According to r2SCAN+rVV10, one N2 molecule in LaAlO3 (amorphous) (at the bottleneck of one simulation cell, centered 1.47 Å from the nearest atom of the unperturbed glass, shortest guest–host contact N···O 2.46 Å) (remark: not checked against measurements; a learned potential made the glass; bonds of the glass change; the gas only turns or shifts at the saddle; one of the path's saddles is unconfirmed, so the barrier may be too low; a lower path may be missing) has a gas permeation barrier, taken as the maximum insertion energy along the easiest path through the glass with respect to the free gas of 2.87 eV, a bottleneck energy of the easiest diffusion path through the glass, relative to the most stable site of 2.29 eV and a zero-point energy correction to the permeation barrier of 0.05 eV.

According to r2SCAN+rVV10, one N2 molecule in amorphous Zr2Al2O7 (at one cell's bottleneck, in a ring of 1 Al, 3 Zr and 4 O atoms, centred 1.84 Å from the nearest atom of the undisturbed glass, closest contact N to O 2.18 Å) (remark: not checked against measurements; a learned potential made the glass; bonds of the glass change; for the intact gas, which may also react with the glass; the gas is partly an ion, which semilocal DFT favours; the barrier is only a lower bound for its path; a lower path may be missing) has a gas permeation barrier, taken as the maximum insertion energy along the easiest path through the glass with respect to the free gas of 4.84 eV, a bottleneck energy of the easiest diffusion path through the glass, relative to the most stable site of 3.76 eV and a zero-point energy correction to the permeation barrier of 0.08 eV.

At the r2SCAN on r2SCAN+rVV10 geometries level, one Xe atom in hydrogenated a-SiC containing 42 atom % H (Si40C44H60 supercell) (at one cell's bottleneck, in a ring of 9 Si and 9 C atoms, centred 1.31 Å from the nearest atom of the undisturbed glass, closest contact Xe to H 2.27 Å) (remark: not checked against measurements; the glass is a bond-switching model) shows a gas permeation barrier, taken as the maximum insertion energy along the easiest path through the glass with respect to the free gas of 4.07 eV and a bottleneck energy of the easiest diffusion path through the glass, relative to the most stable site of 4.07 eV.

According to PBE0-D3(BJ) on r2SCAN+rVV10 geometries, one Kr atom in amorphous hydrogenated silicon with 10 at.% hydrogen content (simulated as H12Si108) (at one cell's bottleneck, in a ring of 11 Si atoms, centred 1.74 Å from the nearest atom of the undisturbed glass, closest contact Kr to H 2.46 Å) (remark: not checked against measurements; a learned potential made the glass; bonds of the glass change) has a gas permeation barrier, taken as the maximum insertion energy along the easiest path through the glass with respect to the free gas of 4.50 eV and a bottleneck energy of the easiest diffusion path through the glass, relative to the most stable site of 4.78 eV.

According to r2SCAN+rVV10, one triplet O2 molecule in Na2Si2O5 (amorphous) (remark: not checked against measurements; a learned potential made the glass; the search can miss sites where the gas takes an electron or reacts; in some cells a lower path may be missing, or one of the path's saddles is unconfirmed, so the barrier may be too low) has a median of E_TS − E_gas for permeation over 5 cells (TS: highest point of the easiest path through the glass, gas: free-gas reference state) of 1.20 eV, a ZPE-corrected E_a for permeation (energy maximum on the lowest-barrier route through the amorphous solid, relative to the free gaseous permeant, median of 5 cells) of 1.25 eV, an overall diffusion barrier along the optimal minimum-energy path (MEP) through the glass, referenced to the lowest-energy site (5-cell median) of 1.25 eV and a diffusion activation barrier E_D with zero-point vibrational energy (deepest well to the highest point on the easiest path through the amorphous matrix, median for 5 cells) of 1.26 eV.

At the rev-vdW-DF2 on r2SCAN+rVV10 geometries level, one He atom in GeO2 (amorphous) (remark: not checked against measurements; a learned potential made the glass) shows a median of E_TS − E_gas for permeation over 5 cells (TS: highest point of the easiest path through the glass, gas: free-gas reference state) of 0.23 eV and an overall diffusion barrier along the optimal minimum-energy path (MEP) through the glass, referenced to the lowest-energy site (5-cell median) of 0.28 eV.

At the r2SCAN on r2SCAN+rVV10 geometries level, one CH4 molecule in amorphous TiSi2O6 (at one cell's bottleneck, in a ring of 1 Ti, 7 Si and 8 O atoms, centred 1.74 Å from the nearest atom of the undisturbed glass, closest contact H to O 2.19 Å) (remark: not checked against measurements; a learned potential made the glass) shows a gas permeation barrier, taken as the maximum insertion energy along the easiest path through the glass with respect to the free gas of 1.82 eV and a bottleneck energy of the easiest diffusion path through the glass, relative to the most stable site of 1.94 eV.

At the PBE0-D3(BJ) on r2SCAN+rVV10 geometries level, one He atom in SiOₓ glass (x = 1.5, simulated as Si44O66) (at one cell's bottleneck, in a ring of 10 Si and 9 O atoms, centred 2.55 Å from the nearest atom of the undisturbed glass, closest contact He to O 2.58 Å) (remark: not checked against measurements; the glass is a bond-switching model) shows a gas permeation barrier, taken as the maximum insertion energy along the easiest path through the glass with respect to the free gas of 0.02 eV and a bottleneck energy of the easiest diffusion path through the glass, relative to the most stable site of 0.06 eV.

According to PBE0-D3(BJ) on r2SCAN+rVV10 geometries, one Kr atom in Sc2O3 (amorphous) (at one cell's bottleneck, in a ring of 5 Sc and 5 O atoms, centred 0.7 Å from the nearest atom of the undisturbed glass, closest contact Kr to Sc 2.52 Å) (remark: not checked against measurements; a learned potential made the glass; bonds of the glass change; counted from a lower form of the glass; one of the path's saddles is unconfirmed, so the barrier may be too low; a lower path may be missing) has a gas permeation barrier, taken as the maximum insertion energy along the easiest path through the glass with respect to the free gas of 6.49 eV and a bottleneck energy of the easiest diffusion path through the glass, relative to the most stable site of 4.38 eV.

According to PBE0-D3(BJ) on r2SCAN+rVV10 geometries, one H2O molecule in amorphous Y2Si2O7 (at one cell's bottleneck, centred 1.05 Å from the nearest atom of the undisturbed glass, closest contact H to O 1.55 Å) (remark: not checked against measurements; a learned potential made the glass; bonds of the glass change; for the intact gas, which may also react with the glass; what the saddle joins is unconfirmed; the barrier is only a lower bound for its path; a lower path may be missing) has a gas permeation barrier, taken as the maximum insertion energy along the easiest path through the glass with respect to the free gas of 1.27 eV and a bottleneck energy of the easiest diffusion path through the glass, relative to the most stable site of 2.36 eV.

According to PBE0-D3(BJ) on r2SCAN+rVV10 geometries, one HCl molecule in hydrogenated amorphous silicon carbonitride (SiCN:H) with 21% H (modelled as Si46N32C26H28) (at one cell's bottleneck, in a ring of 10 Si, 6 C and 4 N atoms, centred 1.77 Å from the nearest atom of the undisturbed glass, closest contact H to H 1.42 Å) (remark: not checked against measurements; the glass is a bond-switching model; for the intact gas, which may also react with the glass) has a gas permeation barrier, taken as the maximum insertion energy along the easiest path through the glass with respect to the free gas of 0.74 eV.

According to r2SCAN on r2SCAN+rVV10 geometries, one Ar atom in ZrSiO4 (amorphous) (at one cell's bottleneck, in a ring of 2 Zr, 3 Si and 5 O atoms, centred 1.68 Å from the nearest atom of the undisturbed glass, closest contact Ar to O 2.59 Å) (remark: not checked against measurements; a learned potential made the glass; bonds of the glass change) has a gas permeation barrier, taken as the maximum insertion energy along the easiest path through the glass with respect to the free gas of 2.86 eV and a bottleneck energy of the easiest diffusion path through the glass, relative to the most stable site of 2.31 eV.

According to PBE0-D3(BJ) on r2SCAN+rVV10 geometries, one CO molecule in GeSe2 (amorphous) (at the bottleneck of one simulation cell, centered 2.36 Å from the nearest atom of the unperturbed glass, shortest guest–host contact O···Se 3.06 Å) (remark: not checked against measurements; a learned potential made the glass; one of the path's saddles is unconfirmed, so the barrier may be too low) has a gas permeation barrier, taken as the maximum insertion energy along the easiest path through the glass with respect to the free gas of 0.49 eV and a bottleneck energy of the easiest diffusion path through the glass, relative to the most stable site of 0.83 eV.

According to r2SCAN+rVV10, one Kr atom in amorphous Nb2O5 (at one cell's bottleneck, in a ring of 5 Nb and 5 O atoms, centred 1.97 Å from the nearest atom of the undisturbed glass, closest contact Kr to O 2.53 Å) (remark: not checked against measurements; a learned potential made the glass; bonds of the glass change; one of the path's saddles is unconfirmed, so the barrier may be too low) has a gas permeation barrier, taken as the maximum insertion energy along the easiest path through the glass with respect to the free gas of 3.76 eV, a bottleneck energy of the easiest diffusion path through the glass, relative to the most stable site of 3.46 eV and a zero-point energy correction to the permeation barrier of 0.03 eV.

According to r2SCAN+rVV10, one Cl2 molecule in GeS2 (amorphous) (remark: not checked against measurements; a learned potential made the glass; for the intact gas, which may also react with the glass; in some cells the gas reacts beyond the saddle, or the barrier is only a lower bound for its path, or one of the path's saddles is unconfirmed, so the barrier may be too low) has a median of E_TS − E_gas for permeation over 5 cells (TS: highest point of the easiest path through the glass, gas: free-gas reference state) of 0.59 eV, a ZPE-corrected E_a for permeation (energy maximum on the lowest-barrier route through the amorphous solid, relative to the free gaseous permeant, median of 5 cells) of 0.62 eV, an overall diffusion barrier along the optimal minimum-energy path (MEP) through the glass, referenced to the lowest-energy site (5-cell median) of 1.33 eV and a diffusion activation barrier E_D with zero-point vibrational energy (deepest well to the highest point on the easiest path through the amorphous matrix, median for 5 cells) of 1.33 eV.

According to r2SCAN on r2SCAN+rVV10 geometries, one NO molecule in amorphous SiO2 of ordinary density, built by bond switching (at one cell's bottleneck, centred 2.48 Å from the nearest atom of the undisturbed glass, closest contact O to O 2.63 Å) (remark: not checked against measurements; the glass is a bond-switching model; the search can miss sites where the gas takes an electron or reacts) has a gas permeation barrier, taken as the maximum insertion energy along the easiest path through the glass with respect to the free gas of 0.26 eV and a bottleneck energy of the easiest diffusion path through the glass, relative to the most stable site of 0.40 eV.

According to r2SCAN+rVV10, one H2 molecule in GeSe (amorphous) (at the bottleneck of one simulation cell, centered 2.11 Å from the nearest atom of the unperturbed glass, shortest guest–host contact H···Se 2.54 Å) (remark: not checked against measurements; a learned potential made the glass) has a gas permeation barrier, taken as the maximum insertion energy along the easiest path through the glass with respect to the free gas of 0.66 eV, a bottleneck energy of the easiest diffusion path through the glass, relative to the most stable site of 0.76 eV and a zero-point energy correction to the permeation barrier of 0.11 eV.

According to r2SCAN on r2SCAN+rVV10 geometries, one Kr atom in HfAl2O5 (amorphous) (remark: not checked against measurements; a learned potential made the glass; in some cells one of the path's saddles is unconfirmed, so the barrier may be too low, or a lower path may be missing) has a median of E_TS − E_gas for permeation over 5 cells (TS: highest point of the easiest path through the glass, gas: free-gas reference state) of 7.00 eV.

At the r2SCAN on r2SCAN+rVV10 geometries level, one NO molecule in Si27C18O45H54 model of porous organosilicate glass (SiCOH) with two methyls for every three silicon atoms (at the bottleneck of one simulation cell, centered 2.87 Å from the nearest atom of the unperturbed glass, shortest guest–host contact O···H 2.82 Å) (remark: not checked against measurements; the glass is a bond-switching model; the search can miss sites where the gas takes an electron or reacts; a lower path may be missing; the top is approximate, as no saddle converged) shows a gas permeation barrier, taken as the maximum insertion energy along the easiest path through the glass with respect to the free gas of -0.05 eV and a bottleneck energy of the easiest diffusion path through the glass, relative to the most stable site of 0.03 eV.

At the r2SCAN+rVV10 level, one Ne atom in InGaZnO4 (amorphous) (at one cell's bottleneck, in a ring of 1 Ga, 1 In, 2 Zn and 4 O atoms, centred 1.48 Å from the nearest atom of the undisturbed glass, closest contact Ne to O 2.21 Å) (remark: not checked against measurements; a learned potential made the glass; bonds of the glass change) shows a gas permeation barrier, taken as the maximum insertion energy along the easiest path through the glass with respect to the free gas of 2.39 eV, a bottleneck energy of the easiest diffusion path through the glass, relative to the most stable site of 2.38 eV and a zero-point energy correction to the permeation barrier of 0.04 eV.

At the rev-vdW-DF2 on r2SCAN+rVV10 geometries level, one NO molecule in methyl-terminated OSG (SiCOH) with Me/Si = 1.0 (Si22C22O33H66 cell) (at the bottleneck of one simulation cell, centered 2.22 Å from the nearest atom of the unperturbed glass, shortest guest–host contact O···H 2.39 Å) (remark: not checked against measurements; the glass is a bond-switching model; the search can miss sites where the gas takes an electron or reacts; the gas only turns or shifts at the saddle; the barrier is only a lower bound for its path; a lower path may be missing) shows a gas permeation barrier, taken as the maximum insertion energy along the easiest path through the glass with respect to the free gas of 0.16 eV and a bottleneck energy of the easiest diffusion path through the glass, relative to the most stable site of 0.41 eV.

At the PBE0-D3(BJ) on r2SCAN+rVV10 geometries level, one NH3 molecule in amorphous fluorinated silicon oxide (SiOF) with 7 at.% fluorine (simulation cell Si36F8O68) (at one cell's bottleneck, in a ring of 10 Si and 10 O atoms, centred 2.28 Å from the nearest atom of the undisturbed glass, closest contact H to O 2.07 Å) (remark: not checked against measurements; the glass is a bond-switching model) shows a gas permeation barrier, taken as the maximum insertion energy along the easiest path through the glass with respect to the free gas of 0.15 eV and a bottleneck energy of the easiest diffusion path through the glass, relative to the most stable site of 0.75 eV.

At the PBE0-D3(BJ) on r2SCAN+rVV10 geometries level, one H2 molecule in Hf2Si2O5N2 (amorphous) (remark: not checked against measurements; a learned potential made the glass; in some cells what the saddle joins is unconfirmed, or the barrier is only a lower bound for its path) shows a median of E_TS − E_gas for permeation over 5 cells (TS: highest point of the easiest path through the glass, gas: free-gas reference state) of 0.97 eV and an overall diffusion barrier along the optimal minimum-energy path (MEP) through the glass, referenced to the lowest-energy site (5-cell median) of 1.12 eV.

At the r2SCAN+rVV10 level, one Kr atom in Al3O3N (amorphous) (at the bottleneck of one simulation cell, centered 2 Å from the nearest atom of the unperturbed glass, shortest guest–host contact Kr···Al 2.44 Å) (remark: not checked against measurements; a learned potential made the glass; bonds of the glass change; what the saddle joins is unconfirmed; the top is approximate, as no saddle converged) shows a gas permeation barrier, taken as the maximum insertion energy along the easiest path through the glass with respect to the free gas of 6.05 eV, a bottleneck energy of the easiest diffusion path through the glass, relative to the most stable site of 3.83 eV and a zero-point energy correction to the permeation barrier of 0.03 eV.